[LAK on r2SCAN geometries] amorphous In-Ga-Zn oxide (In:Ga:Zn = 1:1:4), O atom (bonded to 1 Ga and 3 Zn; 2.79 Å from the defect) at an O vacancy holding one H (charge -1; as H on metal; the missing O was bonded to 4 Zn; nearest metals Zn at 1.1 Å, Zn at 1.6 Å, Zn at 2.2 Å, Zn at 3.2 Å and Zn at 3.3 Å) (remark: such values missed their lab check; a learned potential made the glass; metals trap two of the electrons, and in HSE06 such forms are almost never as stable as charge +1; includes a lasting rearrangement of the glass): oxygen-17 quadrupolar coupling C_Q = -0.91 MHz
[RPBE//rev-vdW-DF2] *Al(CH3)F → *Al(CH3) + *F over Ru(0001) (remark: this method puts whole depositions too far uphill): Δ_rE for separately adsorbed species = 0.80 eV
[rev-vdW-DF2] *SiH2N(CH3)2 → *SiHN(CH3)2 + *H over Mo(321): d_TS(Si-H), breaking bond = 2.10 Å, absolute value of the transition-state imaginary frequency, frozen slab = 559 1/cm, transition-state net Bader charge of the adsorbate = -0.66 e, ZPE difference between transition state and initial state = -0.07 eV
[one-shot HSE06 on r2SCAN+rVV10 orbitals and geometries] β-Ga2O3(-201) slab in vacuum (6 cation layers, bulk space group C2/m), orientation referred to a 12.2 Å × 3.0 Å × 5.8 Å cell, 2×1 periodic cell, after adsorption of 2 NH3 per 45 Å² on each face (remark: not checked against measurements; sensitive to the arrangement of H; the k-mesh can miss a band edge): mean IE of the two faces = 5.36 eV, χ (mean of both faces) = 1.15 eV, calculated bandgap energy (counting any surface states) = 4.2 eV
[HSE06 + Boltzmann transport with a constant relaxation time] orthorhombic CaPdIn4 in Cmcm, r2SCAN-optimized geometry with lattice parameters a < c < b (remark: the same calculation in r2SCAN missed its lab check on Hall coefficients for a constant mean free path): low-field Hall coefficient R_0 for H ∥ a at T = 295 K = 0.136 ×10⁻¹⁰ m³/C, normal Hall coefficient at 295 K (low field along b, negative for n-type conduction) = -0.189 ×10⁻¹⁰ m³/C, ordinary part of the weak-field Hall coefficient at 295 K for H//c (R_H < 0 if electron-like) = 2.40 ×10⁻¹⁰ m³/C, 295 K ordinary Hall coeff. (low field, avg. over directions, − for electrons, + for holes) = 0.783 ×10⁻¹⁰ m³/C
[transition-state theory on HSE06-D3(BJ)//r2SCAN+rVV10] amorphous Al2O3 surface bearing 7.2 OH groups per nm², reaction O-H* + SiH3(nBu) → O-SiH2(nBu)* + H2 (SiH3(nBu) = butylsilane), supercell area 1.11 nm², p_gas = 10 Pa (remark: not checked against measurements; one patch of a glass that a learned potential made; the slab has a lower form): log10 of the first-order rate constant for desorption of the gaseous product in s⁻¹ at 250 °C = 12.9
[HSE06] interstitial H near the interface of SiO2 on Si0.75Ge0.25(001) strained to Si, 6.8 Å inside Si0.75Ge0.25 from interface 2, neighbours 1 Ge + 1 Si (charge +1) and 1 Si (charge -1) (remark: one site in one model; a metastable level; its depth differs with its charge; this method missed its lab check; includes rebonding): configuration coordinate displacement ΔQ for the 0/-1 transition = 7.0 amu^½ Å
[r2SCAN+rVV10] bare Rh(111), Mo atom (in F5Mo; bonded to 5 F, and to Rh of the surface) of the adsorbed product of the step MoF6 → MoF5* + F*, coverage 1.01 per nm² (remark: the product may have lower forms): min. Mo-F bond distance = 1.84 Å, largest bond length d(Mo–F) = 2.04 Å, distance from adsorbate Mo to the bonded surface Rh atom = 2.25 Å, height h above the top non-H atom of the adsorbate-free slab = 2.2 Å
[scalar-relativistic r2SCAN] an isolated pair of neutral B and Pd atoms, lowest electronic state found, the interaction energy over the bare nuclei's repulsion (remark: not checked against measurements): screening function at r = 0.9 Å = 0.0138, screening function at r = 1 Å = 0.00834, screening function at r = 1.1 Å = 0.00469, screening function at r = 1.2 Å = 0.00223, screening function at r = 1.3 Å = 0.000542, screening function at r = 1.4 Å = -0.000617
[r2SCAN ΔSCF on r2SCAN+rVV10 geometries] β-Si3N4(0001) (6.0 NH2/nm², 6.0 NH/nm²), C atom (in C4H13N2Si; bonded to 3 H and N; one of 4 alike) of the adsorbed product of the step N-H* + SiH(NMe2)3 → N-SiH(NMe2)2* + HNMe2, at a coverage of 0.67/nm² (remark: not checked against measurements; the product may have lower forms): C 1s XPS chemical shift vs. gas-phase SiH[N(CH3)2]3 (C bonded to 3 H and N) = -0.87 eV, initial-state contribution to ΔE_B(C 1s), referenced to the C site with one N and 3 H neighbors in HSi[N(CH3)2]3(g) = -0.16 eV, final-state (screening) part of the C 1s shift (relative to C bonded to 3 H and N in gaseous SiH(NMe2)3) = -0.71 eV
[scalar-relativistic MP2] Zn–Ag pair (neutral atoms, isolated), lowest-lying state found, measured from the free-atom dissociation limit (remark: not checked against measurements): interaction potential at an internuclear distance of 1.5 Å = 15.55 eV, interaction potential at an internuclear distance of 1.6 Å = 9.552 eV, interaction potential at an internuclear distance of 1.8 Å = 3.266 eV, interaction potential at an internuclear distance of 2 Å = 0.743 eV, interaction potential at an internuclear distance of 2.2 Å = -0.187 eV, interaction potential at an internuclear distance of 2.4 Å = -0.445 eV
[PBEsol + Boltzmann transport with a constant mean free path] orthorhombic LuZn2 in Imma, relaxed using the r2SCAN functional, a the shortest axis and c the longest (remark: the same calculation in r2SCAN missed its lab check): Hall carrier density at 295 K from the absolute value of the average Hall coefficient = 9.70 ×10²² cm⁻³, μ_H(295 K) per nm of mean free path = 0.499 cm²/(V s)
[HSE06] substitutional C on the O site plus added H near the a-SiO2/a-InGaZnO4 heterointerface (interface model 2), d_int = 1.7 Å (in a-SiO2, from interface #1) (remark: one site in one model): total spin moment in charge state 0 = 1 μB, Hirshfeld spin population of the most spin-polarized atom, C, charge state 0 = 0.68 μB
[transition-state theory on rev-vdW-DF2//r2SCAN+rVV10] SiO2(101) (α-cristobalite, NH2 coverage 4.9 nm⁻²), butanethiol adsorbed, supercell area 1.63 nm², p_gas = 10 Pa (remark: not checked against measurements; the slab has a lower form; the surface is metastable, as it has a lower form): log10 of the fractional coverage of physisorbed or chemisorbed intact molecules in equilibrium with the gas at 250 °C, not counting reactions = -8.1
[PBEsol on r2SCAN geometries] tetragonal tungsten disilicide in I4/mmm, Ru diffusing by the vacancy mechanism, substitutional on the W site, paired with V_W (remark: not checked against measurements; an upper bound; activation energies built on it missed their lab check): activation energy for migration within the (001) plane = 6.81 eV, upper bound on the migration barrier for three-dimensional diffusion = 8.49 eV, highest saddle-point energy for solute jumps, relative to the most stable solute–vacancy pair = 5.10 eV
[r2SCAN+rVV10//rev-vdW-DF2] Cu(hfac)(cod) adsorbed on Al-terminated θ-CuAl2(001), cod: 1,5-cyclooctadiene, hfac: hexafluoroacetylacetonate (remark: the same calculation in rev-vdW-DF2 missed its lab check on binding energies; a bond is so stretched that an adsorbate may be little more than its pieces; some starts fell apart, so it may be short-lived): ΔG_ads (harmonic approximation, 200 °C, 10 Pa) = -1.78 eV, ΔG_ads (harmonic approximation, 300 °C, 10 Pa) = -1.46 eV, ΔG_ads (harmonic approximation, 400 °C, 10 Pa) = -1.15 eV